First-principles data

Within r²SCAN with HSE06 band edges, a niobium atom occupying a hafnium lattice site in HfV2O7 (hafnium pyrovanadate) in Pa-3 (remark: further charges may be stable) is found to have a unpaired electrons (charge +1) of 0.00 and a unpaired electrons (charge 0) of 1. Within r²SCAN with HSE06 band edges, an aluminum atom occupying a magnesium lattice site in Mg2SnS4 in Pnma (site 4a at 0 0 0) is found to have a unpaired electrons (charge +1) of 0.00, a unpaired electrons (charge 0) of 1 and a unpaired electrons (charge -1) of 0.00.